bare W(110), reaction [C5H14NSi]* + Al(iBu)3 → iBu* + [C5H14NSi]Al(iBu)2* (Al(iBu)3 = triisobutylaluminium) at a full inhibitor layer of (dimethylamino)trimethylsilane (bound by SiMe3(NMe2) → SiC5H14N* + ½ H2; 2.0 per nm²), 1.48 nm² cell; r²SCAN+rVV10; reacting Al···N separation at the transition state 1.98 angstrom; reacting Al···C separation at the transition state 2.87 angstrom; reacting C···W separation at the transition state 2.68 angstrom